Simulation summary

cubic ZnS, Pd substitutional on Zn
functional: r²SCAN
net atomic charge of Pd from Bader analysis, defect charge state +1: 0.55 e
net atomic charge of Pd from Bader analysis, defect charge state 0: 0.46 e
net atomic charge of Pd from Bader analysis, defect charge state -1: 0.27 e
net atomic charge of Pd from Bader analysis, defect charge state -2: -0.04 e

MgZn3Se4 [P-43m], interstitial Pd, chemically ordered alloy
functional: r²SCAN
remark: this charge state isn't settled
net atomic charge of Pd from Bader analysis, defect charge state +2: 0.24 e

α-As2Se3, Pd substitutional on As, 4e site, 3-fold Se coordination, ⟨d⟩ = 2.42 Å
functional: r²SCAN+rVV10
remark: this charge state isn't settled
net atomic charge of Pd from Bader analysis, defect charge state -1: 0.22 e

HfZrO4 [P21], Pd on Zr's site, an ordered alloy
functional: r²SCAN
remark: this charge state isn't settled
net atomic charge of Pd from Bader analysis, defect charge state +4: 1.56 e
net atomic charge of Pd from Bader analysis, defect charge state -2: 0.94 e

Zn4SeS3 [P-43m], interstitial Pd, an ordered alloy
functional: r²SCAN
remark: this charge state isn't settled
net atomic charge of Pd from Bader analysis, defect charge state +2: 0.36 e

zinc-blende BP [F-43m], Pd on B's site
functional: r²SCAN
net atomic charge of Pd from Bader analysis, defect charge state +2: -0.16 e
net atomic charge of Pd from Bader analysis, defect charge state +1: -0.18 e
net atomic charge of Pd from Bader analysis, defect charge state 0: -0.26 e
net atomic charge of Pd from Bader analysis, defect charge state -1: -0.34 e